Ba2PdPtTe2 (Pc) was studied in HISS, where its effective mass of electrons equals 0.16 m₀.
Within r2SCAN, MgAs$_2$ (Pna2$_1$, no. 33) is found to have an effective mass of electrons of 0.47 m₀.